Ruddlesden–Popper (RP) compound Sr₄Zr₃O₁₀, monodomain epitaxial (001) film, misfit strain -2%, P21/c symmetry, a ≤ b in the ideal RP setting, at 0 K and constant strain
functional: DFT (LDA)
remark: not checked against measurements; the Ruddlesden-Popper cell can't hold tilts that may lower it
lowest principal value of the static dielectric constant κ: 22.9
intermediate principal value of the static permittivity tensor: 30.1
static dielectric constant εs (largest principal component): 31.3